Formula  Space group  Method  Result
Al2SeS2  Cc, monoclinic  r2SCAN+rVV10  bulk modulus B 39 GPa
La5C2I9  P-1, triclinic  HSE06 hybrid DFT  theoretical band-gap energy 2.00 eV